Calculated properties

Compound	Space group	System	Functional	Result
barium yttrium zinc germanide (BaYZn2Ge2)	P-3m1, trigonal	-	DFT-r2SCAN	lattice constant a 4.254 Å; lattice constant c 9.042 Å; density 5.886 g/cm³; mean distance to the nearest neighbour 2.747 Å; shortest distance between two atoms 2.456 Å
LuB12	Fm-3m	(001) surface, 7.4 Å film	DFT-r2SCAN	mean distance to the nearest neighbour 1.744 Å; distance between the film's outermost nuclei 6.015 Å; shortest distance between two atoms 1.642 Å